compound  symmetry  system  lab value  functional  remark  result
monoclinic manganous bromide  C2/m  under biaxial strain of +1.6% in the (001) plane  unstrained MnBr2 (hexagonal, P-3m1): density 4.39 g/cm³  r2SCAN+rVV10  -  unit-cell parameter a 6.746 Å; b lattice parameter 3.894 Å; unit cell dimension c 6.587 Å; ρ_calc 4.388 g/cc; mean distance to the closest neighbouring atom 2.693 Å; shortest Br–neighbor distance in the first coordination shell 2.693 Å
K2Mn9O19  C2/m  -  -  PBE+U  -  enthalpy of formation -1.6 eV/atom
monoclinic Rb2K2Ni3O6  C2/m  -  -  PBE+U  -  max. atomic spin moment m_s 1.000 μB
rhombohedral PbCdSeTe  R3m  -0.8% strain applied along the [0001] axis  -  DFT (LDA)  -  lowest optical-branch frequency at the BZ center (negative for an imaginary mode) 62.01 cm-1
TaNbRu2  Pmmm  -  -  MACE-MPA-0 (machine-learned potential)  -  bulk modulus B 214 GPa
cubic TaMnNiAl  F-43m  in the TaMnIrAl lattice  -  WC  -  density of states within about 0.2 eV of the Fermi energy 0.797 states/eV per atom; mean carrier speed at the Fermi energy 2.832 10⁵ m/s; max. atomic spin moment m_s 0.000 μB
Heusler TiCo2Sn  Fm-3m  -  -  DFT-PBEsol  doubtful  density of states within about 0.2 eV of the Fermi energy 0.411 states/eV per atom; spin polarization P close to the Fermi level 36.57 %
Hg5STe4  R3m  -  -  DFT (LDA)  -  enthalpy of formation -0.1 eV/atom
fluorite iridium(IV) oxide  -  -  IrO2 (P42/mnm): formation enthalpy -240.16 kJ/mol (298 K)  r2SCAN+D3(BJ)  -  enthalpy of formation -0.5 eV/atom
rhombohedral Ti2Ni2AlP  R3m  -  -  PET-OMat-S+D3(BJ) (machine-learned potential)  -  cell volume per atom 14 Å3/atom
monoclinic SnMoTe4  P21/m  under an applied pressure of 2 GPa  -  DFT (LDA)  -  theoretical energy band gap 0.0 eV
GaBNSb  Pmn21  -  -  DFT-PBEsol  -  bulk modulus B 115 GPa
NiFe  R-3m  +0.5% uniaxial strain along [0001]  -  MACE-MPA-0 (machine-learned potential)  -  strain energy 0.269 meV/atom; uniaxial stress σ (positive in tension) 1.504 GPa
trigonal ordered AlAs0.5Sb0.5  P3m1  -  -  DFT-PBEsol  -  cell volume per atom 26 Å3/atom
trigonal BiTaS2Se2  P3m1  under an applied pressure of 4.5 GPa  -  DFT (LDA)  -  density of states within about 0.2 eV of the Fermi energy 0.643 states/eV per atom
orthorhombic AlB3N3P  Pmm2  -  -  PBE+D2  doubtful: it includes the strain energy of another functional's geometry  enthalpy of formation -0.2 eV/atom
tetragonal Ni2CuAl3  P4mm  -  -  MACE-MPA-0 (machine-learned potential)  -  cell volume per atom 13 Å3/atom
tetragonal Se3MoO12  P4  -  -  DFT-HSE06  -  theoretical energy band gap 1.0 eV
orthorhombic MgZnSn4O10  Amm2  -  -  DFT-r2SCAN  -  unit-cell parameter a 10.26 Å; b lattice parameter 3.944 Å; unit cell dimension c 10.34 Å; ρ_calc 5.752 g/cc; mean distance to the closest neighbouring atom 2.012 Å; shortest Zn–neighbor distance in the first coordination shell 1.956 Å
orthorhombic TiGeO4  Cmmm  -  -  DFT-PBE  without LO-TO splitting  ω_max(Γ) 772 cm-1
rhombohedral ordered Al1.5Ga0.5Se3  R3  -  -  PBE0@PBE  -  theoretical lowest direct band-gap energy E_dir 2.286 eV
SnSi4C5  R3m  +1.5% biaxial strain in the (0001) plane  -  DFT-PBEsol  -  unit-cell parameter a 3.221 Å; unit cell dimension c 39.07 Å; ρ_calc 4.131 g/cc; mean distance to the closest neighbouring atom 1.908 Å; shortest Si–neighbor distance in the first coordination shell 1.855 Å; distance from Si to its farthest first-shell neighbor 1.958 Å
ZnSe  P3m1  -  ZnSe (F-43m): band gap 2.7 eV (bulk)  DFT-r2SCAN  -  theoretical lowest direct band-gap energy E_dir 1.883 eV
monoclinic Mg5ZnO6  C2/m  under biaxial strain of -2.4% in the (001) plane  -  DFT-PBEsol  -  distance from Mg to its farthest first-shell neighbor 2.152 Å; strain component in the direction normal to (001) 1.756 %
tetragonal MgTe3  P-421m  -  -  PET-OMat-S (machine-learned potential)  -  VRH shear modulus G 8.61 GPa; Young's modulus (Voigt–Reuss–Hill average) 22.20 GPa; single-crystal elastic constant C11 53.54 GPa; single-crystal elastic constant C12 25.77 GPa; single-crystal elastic constant C13 6.35 GPa; single-crystal elastic constant C33 14.61 GPa
orthorhombic LaHfCoAu  Amm2  -  -  DFT-PBEsol  -  unit-cell parameter a 4.478 Å; b lattice parameter 3.646 Å; ρ_calc 11.76 g/cc
trigonal Ga2AlAs3  P3m1  -  -  PBE0  -  theoretical energy band gap 2.1 eV
Bi2Pd  I4/mmm  +2.4% biaxial strain in the (001) plane, other dimensions held  -  PBE+D3(BJ)  without LO-TO splitting  ω_max(Γ) 97 cm-1
monoclinic Sn2Ge2SeSTe2  Pm  under biaxial strain of -1.5% in the (001) plane  -  DFT (LDA)  -  mean in-plane stress (negative in compression) -1.316 GPa
monoclinic Cd2Sc2InGaO8  C2/m  under biaxial strain of -1% in the (010) plane  -  DFT-PBE  -  distance from O to its farthest first-shell neighbor 2.219 Å; strain component in the direction normal to (010) 0.853 %
CuPt-ordered In0.5Ga0.5Sb  -  under an applied pressure of 4 GPa  -  PBE+D3(BJ)  -  cell volume per atom 30 Å3/atom
orthorhombic RbYOSe  Pmm2  -  -  DFT-PBEsol  doubtful  static k value 7